{"compound": "Si3I6Cl2", "space_group": "C2", "method": "rev-vdW-DF2", "ΔE_f [eV per atom]": -0.35}
{"compound": "hexagonal elpasolite AlNaCs2F6", "space_group": "R-3m", "method": "HSE06", "calculated energy band gap [eV]": 9.20}
{"compound": "IrUS3", "space_group": "Pnma", "method": "PBE", "net spin moment [Bohr magnetons per atom]": 0.43}
{"compound": "RbLu3O4F2", "space_group": "P-3m1", "method": "HSE06", "calculated smallest direct band-gap energy E_g,dir [eV]": 4.77}
{"compound": "LiMn2AgAs2", "space_group": "P4/nmm", "method": "HSE06", "calculated energy band gap [eV]": 1.42}
{"compound": "NiZrC2", "space_group": "P4/nmm", "method": "r2SCAN", "V/N [Å³ per atom]": 10.3}
{"compound": "TaNSe", "space_group": "R-3m", "method": "r2SCAN+rVV10", "ΔE_f [eV per atom]": -1.17}
{"compound": "ThBa3Se7", "space_group": "Imm2", "method": "HSE06", "calculated smallest direct band-gap energy E_g,dir [eV]": 1.78}
{"compound": "PbBF10P", "space_group": "P1", "method": "HSE06", "calculated energy band gap [eV]": 8.06}
{"compound": "BaNaSb", "space_group": "P-62m", "method": "HSE06", "calculated smallest direct band-gap energy E_g,dir [eV]": 1.35}
{"compound": "tetragonal spinel cupric chromite", "method": "HSE06", "HSE06 band gap [eV]": 2.12}
{"compound": "TaVGeC", "space_group": "P63mc", "method": "r2SCAN", "V/N [Å³ per atom]": 13.0}
{"compound": "LaSeCl", "space_group": "P-62m", "method": "PBE", "calculated energy band gap [eV]": 1.49}
{"compound": "barium hexafluorohafnate", "space_group": "Fm-3m", "method": "HSE06", "net spin moment [Bohr magnetons per atom]": 0.00}
{"compound": "CrNiF6", "space_group": "I4/m", "method": "r2SCAN+U fit to orders, mean field", "mean-field T_C from exchange constants fitted to the energies of magnetic configurations [K]": 150}
{"compound": "Zn2Ca2P2Te", "space_group": "R-3m", "method": "HSE06", "calculated smallest direct band-gap energy E_g,dir [eV]": 1.48}
{"compound": "CdAgLaAs2", "space_group": "P3m1", "method": "r2SCAN+rVV10", "shear modulus of elasticity [GPa]": 30, "Young modulus [GPa]": 80}
{"compound": "Pt2Ta", "space_group": "Cmcm", "method": "r2SCAN", "ΔE_f [eV per atom]": -0.82}
{"compound": "HgAgRbTe2", "space_group": "I-4m2", "method": "r2SCAN+rVV10", "V/N [Å³ per atom]": 31.5}
{"compound": "La2Li2Ge3", "space_group": "Cmcm", "method": "r2SCAN", "calculated energy band gap [eV]": 0.00}
{"compound": "Fe7O9", "space_group": "C2/m", "method": "r2SCAN+U", "calculated energy band gap [eV]": 0.78}
{"compound": "sulvanite copper tantalum telluride", "method": "HSE06", "net spin moment [Bohr magnetons per atom]": 0.00}
{"compound": "InIr", "space_group": "P63/mmc", "method": "PBE", "density ρ [g/cc]": 12.23, "energy above the convex hull of competing phases [meV/atom]": 209, "cohesive energy per atom [eV per atom]": 4.73, "total density of states (TDOS) at E_F [per eV per atom]": 0.80}
{"compound": "Sr2CrRuO6", "space_group": "Pmma", "method": "r2SCAN+U", "density ρ [g/cc]": 5.98, "energy above the convex hull of competing phases [meV/atom]": 25}
{"compound": "ZnTl2F8", "space_group": "C2/m", "method": "HSE06", "calculated energy band gap [eV]": 3.13}
{"compound": "nickeline (nickel monoarsenide)", "method": "r2SCAN", "K_0 [GPa]": 149}
{"compound": "Tl2Ag2SiS4", "space_group": "C2/c", "method": "HSE06", "calculated energy band gap [eV]": 2.54}
{"compound": "EuLi2GeO4", "space_group": "I-42m", "method": "r2SCAN", "calculated energy band gap [eV]": 0.17}
{"compound": "Nb2CBr2", "space_group": "P-3m1", "method": "rev-vdW-DF2", "density ρ [g/cc]": 6.40, "energy above the convex hull of competing phases [meV/atom]": 1, "total density of states (TDOS) at E_F [per eV per atom]": 0.28}
{"compound": "Be2Na2Si3O9", "space_group": "Pnma", "method": "DD-r2SCANH", "calculated energy band gap [eV]": 9.08}
{"compound": "calcium wolframate", "space_group": "Cmcm", "method": "r2SCAN", "ΔE_f [eV per atom]": -2.80, "expt.": "CaWO4 (I41/a): formation enthalpy -1624 kJ/mol (298 K)"}
{"compound": "CdHg2Tl2Te4", "space_group": "C2", "method": "PBEsol", "V/N [Å³ per atom]": 31.4}